amorphous HfO₂ bearing 6.7 fluorine atoms per square nanometer, Cl atom (in ClF; bonded to F) of reacted ClF3 (split into ClF2 (on Hf) and F (on Hf)), coverage 0.84 per nm² by r²SCAN+rVV10 (remark: one small patch, and a learned potential made the glass; the surface is metastable, as it has a lower form; other products may be lower) → interatomic distance between bonded Cl and F atoms 1.73 Å, height above the topmost non-hydrogen atom of the adsorbate-free surface -1.4 Å